Computed values

Formula & Symmetry & Functional & Result \\
\hline
alpha-K2AgF4 & - & r2SCAN meta-GGA & EFG Vzz (K) 1.02 ×10²¹ V/m²; EFG asymmetry (K) 0.40; K quadrupolar coupling constant CQ (absolute value) 1.49 MHz; max. NQR freq. (K) 0.764 MHz; EFG Vzz (Ag) 5.81 ×10²¹ V/m²; EFG asymmetry (Ag) 0.18 \\
Ca3LaCr2Ti2O12 & P1 & r²SCAN+U & nearest-neighbour Cr–O distance 1.88 Å; nearest-neighbour Ti–O distance 1.89 Å; nearest-neighbour Ca–O distance 2.36 Å; nearest-neighbour La–O distance 2.40 Å \\